Calculated properties

According to PET-MAD-S 1.6 (machine-learned potential), Al₅PAs₃Sb(11-20) surface (space group R3m, no. 160) (8.1 Å thick film) has a surface energy of 0.75 J/m2.
At the GGA-PBEsol level, a neutral Mo vacancy (VMo) in WMoP₂As₂ (space group Cm, no. 8) (36-site supercell) shows a mean outward shift of the defect site's first shell of neighbours of -0.047 Å and a largest shift of a host atom of 0.124 Å.
At the GGA-PBE level, Sr4Ti2NbSnO12 (space group I4/mmm) (remark: doubtful) shows a density of states within about 0.4 eV of the Fermi level of 0.209 states/eV per atom and a spin polarisation near the Fermi level of 26.13 %.
According to SevenNet-0 (machine-learned potential), a neutral Ti vacancy (VTi) (site 1 of 2) in SrTiO₃ (space group P6₃/mmc, no. 194) (30-atom supercell, referenced to the pure elements) has a formation energy of 13.23 eV.
At the GGA-PBE level, TiGeSi(110) surface (space group F222, no. 22) (4.3 Å thick film) (remark: doubtful) shows a work function of 3.92 eV.
According to GGA-PBE, NaCuO₂(010) surface (space group C2/m, no. 12) (4.2 Å thick film) has an ionization potential of 4.76 eV.
According to AM05, a (001)-cut slab of Fe₂Ni₃ (film thickness ~13 Å, {110}-oriented with respect to the parent cubic axes, Pd in place of the outermost Ni) has a magnetic moment of 1.47 μB/atom.
At the GGA-PBEsol level, a neutral Te vacancy (VTe) (next to 3 Re) in NbRe₃S₄Te₄ (space group R3m, no. 160) (24-site supercell) shows a density of states within about 0.4 eV of the Fermi level of 0.451 states/eV per atom.
At the PET-OMat-S (machine-learned potential) level, WMoTe4 (space group C2/m) (remark: doubtful: it includes the strain energy of another functional's geometry) shows a formation energy of -0.17 eV/atom.
According to GGA-PBEsol, o-HfO₂(100) surface (space group Pca2₁, no. 29) (7.8 Å thick film) has an ionization potential of 7.24 eV.
At the GGA-PBE level, the (10-10) surface of RbMnBr3 (space group P63/mmc) (19.8 Å film) shows a largest spin moment on one atom of 4.306 μB.
At the r2SCAN+rVV10 level, Sb at the Se position (SbSe) (site 2 of 5) in Pt₃TeSe₅ (space group P3m1, no. 156) (substitution level 1/20) shows a density of states within about 0.4 eV of the Fermi level of 0.269 states/eV per atom.
At the HSE06@PBE level, CdZn₄Te₅ (space group Cm, no. 8) shows a calculated widest gap near the Fermi level of 1.790 eV and a calculated gap between filled and empty levels of 1.790 eV.
According to GGA-PBEsol, Al at the Si position (AlSi) (next to 2 Co and 2 Ni) in Co₃NiSi₈ (space group P-1, no. 2) (substitution level 1/24) has a density of states within about 0.4 eV of the Fermi level of 0.293 states/eV per atom.
At the DFT-LDA level, a two-dimensional (2D) nanosheet of AlScO₃ (space group P3m1, no. 156) (1L nanosheet) (remark: doubtful) shows an electron affinity of 6.93 eV.
At the PET-OMat-S (machine-learned potential) level, Ge at the Si position (GeSi) in HgSiN₂ (space group R3m, no. 160) (substitution level 1/7) shows a substitution energy of 1.61 eV.